When gaseous SbH(NHMe)2⁻ (doublet, anion of: hydridobis(methylamido)antimony) is calculated with ωB97X-D3(BJ) (remark: the ion is at best metastable), the Sb-H distance (center to ligand) is 1.722 Å, the Sb-N distance (center to ligand) is 2.207 Å, the H-Sb-N angle is 82 degrees and the N-Sb-N angle is 148 degrees. We ran HISS on O interstitial in amorphous InGaZnO4 (cooling rate 270 K/ps) (peroxide site, bond lengths at q = 0: O–Zn 1.91 and 1.98 Å on one end, O–Ga 1.91 Å and O–Zn 2.16 Å on the other) (remark: a learned potential made the glass; not checked against measurements, and a related check on crystals missed; a single hole may be bound too weakly; one site in one model) and found that its transition level below conduction band (0/-1) is 1.15 eV, its transition level below conduction band (-1/-2) is 1.86 eV, its transition level above valence band (0/-1) is 2.42 eV and its transition level above valence band (-1/-2) is 1.71 eV. When one Re atom on a defect-free, freestanding hexagonal SiO2 bilayer is calculated with r2SCAN+rVV10 (remark: this method missed its lab check), the energy relative to bulk Re (at its deepest site) is 7.80 eV and the energy relative to bulk Re (at the transition state for passing through) is 8.98 eV. When a surface Ti atom (bonded to 5 N, and to S of the adsorbate; 0.1 Å below the adsorbate-free surface's top heavy atom) beside intact adsorbed H2S on clean (100)-oriented TiN surface (coverage = 0.86/nm2) is calculated with r2SCAN+rVV10, the shortest bond length Ti-N is 2.06 Å, the longest bond length Ti-N is 2.13 Å and the bond length Ti-S (to the adsorbate) is 2.70 Å. When the reaction Ru(acac)2(CO)2 → Ru(acac)(CO)2* + acac* (Ru(acac)2(CO)2 = bis(acetylacetonato)dicarbonylruthenium) on OH-covered Cu2O(100) (5.6 bridging OH per nm²), a model for native Cu oxide (supercell area 1.43 nm², p_gas = 10 Pa) is calculated with transition-state theory on r2SCAN+rVV10 (remark: this method missed its lab check on sticking probabilities; a lower path may exist; the product can fall back, so it assumes a further step that takes 1 s; with estimated vibrations), the log10 of the net rate per site in s⁻¹, ignoring competing reactions (150 °C) is -12.0, the log10 of the net rate per site in s⁻¹, ignoring competing reactions (250 °C) is -12.8, the log10 of the net rate per site in s⁻¹, ignoring competing reactions (350 °C) is -13.4 and the log10 of the net rate per site in s⁻¹, ignoring competing reactions (450 °C) is -13.9. When an unsupported (001) nanosheet comprising 2 cationic layers of orthorhombic Pca21-ZrO2 (c-axis polarization, per 27 Å² cell: 1 extra OH⁻ on the positive side, 1 extra H⁺ on the negative side) is calculated with r2SCAN on r2SCAN+rVV10 geometries (remark: not checked against measurements; it may have no barrier to the lower form; only metastable), the surface energy (mean of both faces, relative to the crystal and free H2O at 0 K) is 1.12 J/m2 and the energy relative to the bulk monoclinic (P21/c) phase and free H2O at 0 K is 980.7 meV per cation. When the reaction SiH2Cl2(g) → SiH2Cl* + Cl* (dissociative adsorption) at two bonded surface atoms (bare Si and bare Si) on otherwise H-covered Si(110) (1.25 nm² cell) is calculated with RPBE//r2SCAN+rVV10 (remark: not checked against measurements), the adsorption energy before reaction (negative if bound) is 0.22 eV and the reaction energy (from the separated reactants to the product) is -1.33 eV. We ran r2SCAN+rVV10 on the etch step (*Si)2(*SiCl)GeCl → the surface without it + GeCl2(g) (GeCl2 leaving, with its neighbour's Cl) on Cl-terminated Si0.5Ge0.5(100)-(2×1) surface with one Cl per dimer atom (initial Ge site coordination: 1 Cl at 2.16 Å + 3 Si at 2.40/2.41/2.46 Å, A_cell = 1.22 nm²) (remark: this method missed its lab check on barriers; for the first to leave a perfect terrace; one random arrangement of the alloy; other bonds change too; the products lie above the transition state; the saddle covers only part of the step; the saddle may be that of another motion) and found that its activation barrier is 4.02 eV and its overall barrier (largest rise from any state to a later one, desorption included) is 4.58 eV. We ran harmonic transition-state theory on optB88-vdW//rev-vdW-DF2 on the dissociation of SiHN(C(CH3)(NCH3))(CH3)* into Me-amd* and SiH* on Ru/Si-terminated RuSi(110) (CsCl structure) (Me-amd: N,N'-dimethylacetamidinate) (remark: the same calculation in rev-vdW-DF2 missed its lab check on barriers) and found that its log10 of the forward rate constant in s⁻¹ (200 °C) is 6.8, its log10 of the forward rate constant in s⁻¹ (300 °C) is 7.8, its log10 of the forward rate constant in s⁻¹ (400 °C) is 8.5 and its log10 of the backward rate constant in s⁻¹ (300 °C, per site at unit coverages) is 11.1. We ran PBEsol on the band of the torsion of CH3 bonded to N (mixed with the rock of CH3 bonded to N; the higher in wavenumber of 2 such; 2 modes per cell) at the reacting site after the step N-H* + HfCp(NMe2)3 → N-Hf(C5H5)(NMe2)2* + HNMe2 on (0001)-oriented β-Si3N4 with 6.0 NH2 and 6.0 NH surface species per nm² (simulation cell of 1.5 nm²) (remark: not checked against measurements; the product may have lower forms; less sure, as it couples to atoms that were held; rough, from few k-points) and found that its infrared intensity (per cell, summed over both in-plane directions) is 42 km/mol. We ran scalar-relativistic r2SCAN on an isolated pair of neutral F and Hf atoms (lowest electronic state found) and found that its highest occupied orbital energy (0.5 Å apart) is -4.81 eV, its highest occupied orbital energy (0.6 Å apart) is -3.34 eV, its highest occupied orbital energy (0.7 Å apart) is -2.16 eV, its highest occupied orbital energy (0.8 Å apart) is -3.10 eV, its highest occupied orbital energy (0.9 Å apart) is -3.03 eV and its highest occupied orbital energy (1 Å apart) is -3.71 eV. When gaseous Zn(OPh) (name: (phenoxo)zinc) is calculated with ωB97M-V//ωB97X-D3(BJ) (remark: not checked against measurements; a ground state's spin is unsure), the adiabatic ionization energy is 7.51 eV. When one CO molecule in amorphous SiOCN containing 11 atomic percent hydrogen (modeled as Si40O40N18C10H14) (lowest-energy site in one cell, centered 3.15 Å from the nearest atom of the pristine glass, shortest contact O–H 2.95 Å) is calculated with r2SCAN+rVV10 (remark: not checked against measurements; the glass is a bond-switching model; for the intact gas, which may also react with the glass), the solution energy (from the free gas, negative if bound) is -0.38 eV and the zero-point correction to the solution energy is 0.02 eV. We ran r2SCAN+rVV10 on a free-standing (010) film of 6 cation layers cut from monoclinic (P21/c) Hf0.5Zr0.5O2 (Hf and Zr in alternate planes, with 1 × (O replaced by NH) on each face per 27 Å² cell) (remark: not checked against measurements) and found that its polar displacement of the cations relative to the anions in the film's middle (in-plane magnitude) is 0.046 Å and its polar displacement of the cations relative to the anions in the film's middle (out-of-plane magnitude) is 0.006 Å. When the reactant complex of the gas-phase reaction MoF6 + Si(NH2)4 → Mo(NH2)F5 + SiF(NH2)3 (singlet; second reactant: a molecular model of an amino group; surface modeled: silicon nitride) is calculated with ωB97M-V//ωB97X-D3(BJ) (remark: not checked against measurements), the enthalpy at 298 K relative to the separated reactants is -60.8 kJ/mol. When the point defect Cd_Si in 4H-SiC (4H phase, 1×10²⁰ cm⁻³ defects on Si h sites, charge state -2, without free-carrier scattering, orientationally averaged) is calculated with PBEsol (partly with r2SCAN force constants) + T-matrix and Boltzmann transport (remark: the same calculation in r2SCAN missed its lab check on dopants that give free carriers; the defect's scattering is probably a little low; from a small supercell, whose images affect the defect strongly), the lattice thermal conductivity at 300 K (with only the defect's force-constant change) is 275 W/(m K). We ran PBEsol + Landauer transport on hcp Ru (22-47)[1-100] symmetric tilt boundary (remark: the same calculation in r2SCAN missed its lab check) and found that its specific resistance is 0.719 fΩ m², its mean electron reflection probability is 55.7 % and its Landauer conductance per area is 0.7741 ×10¹⁵ S/m². When HF attack on a Si(OSiH3)3-OH cluster representing SiO2 with Si–O bond rupture in aqueous medium (1 M etchant, 3 more waters treated explicitly, associative channel) is calculated with ωB97M-V/C-PCM//B3LYP-D4 (remark: this method missed its lab check; the change with temperature is unreliable), the log10 of the Eyring rate per bond in s⁻¹ (80 °C, 1 mol/L of etchant) is 1.2. When the reaction O-H* + HfCl4 → O-HfCl3* + HCl on amorphous Al2O3 with 7.2×10¹⁴ OH/cm² (supercell area 1.11 nm², p_gas = 10 Pa) is calculated with transition-state theory on optB88-vdW//r2SCAN+rVV10 (remark: r2SCAN+rVV10 missed its lab check on sticking probabilities; includes a surface proton's move; one patch of a glass that a learned potential made; other bonds change too; the saddle may be that of another motion; the slab has a lower form), the log10 of the net rate per site in s⁻¹, ignoring competing reactions (150 °C) is 4.0, the log10 of the net rate per site in s⁻¹, ignoring competing reactions (250 °C) is 4.1, the log10 of the net rate per site in s⁻¹, ignoring competing reactions (350 °C) is 4.1 and the log10 of the net rate per site in s⁻¹, ignoring competing reactions (450 °C) is 4.0. We ran scalar-relativistic r2SCAN on the C–Sr pair (neutral atoms, isolated) (lowest potential curve found, separated-atom asymptote set to zero) (remark: not checked against measurements) and found that its interaction energy (1.5 Å apart) is 2.691 eV, its interaction energy (1.6 Å apart) is 1.201 eV, its interaction energy (1.8 Å apart) is -0.604 eV and its interaction energy (2 Å apart) is -1.756 eV. When a C atom (in C2H6Si; bonded to 3 H and Si; one of 2 alike) of the adsorbed product of the step SiMe3* → SiMe2* + Me* (earlier: SiMe3(NMe2) dissociates at its bond to NMe2) on bare (111)-oriented iridium surface (coverage = 0.98/nm2) is calculated with RPBE ΔSCF on r2SCAN+rVV10 geometries (remark: its lab check passed, but had no case like this; the product may have lower forms), the core-level C 1s binding energy (from the Fermi level, calibrated to one measured line) is 283.44 eV. When the gas-phase ion-pair formation e⁻ + Co(allyl)(CO)2 → Co(CO)2⁺ + allyl⁻ + e⁻ is calculated with r2SCAN-D4//ωB97X-D3(BJ) (remark: not checked against measurements), the thermochemical threshold energy at 0 K is 9.79 eV. When the bond scission of adsorbed C2H5 that gives C2H4* and H* on nickel (111) is calculated with optB88-vdW//rev-vdW-DF2 (remark: not checked against measurements), the reaction energy (each species adsorbed separately) is -0.30 eV. We ran harmonic transition-state theory on RPBE//rev-vdW-DF2 on MoO2I2* → MoOI2* + O* on the Si-terminated tetragonal MoSi2(112) surface (remark: the surface itself rearranges) and found that its log10 of the forward rate constant in s⁻¹ (200 °C) is 10.2, its log10 of the forward rate constant in s⁻¹ (300 °C) is 10.7, its log10 of the forward rate constant in s⁻¹ (400 °C) is 10.9, its log10 of the backward rate constant in s⁻¹ (300 °C, per site at unit coverages) is 4.4 and its log10 of the reaction probability per collision from the gas (300 °C) is 0.0.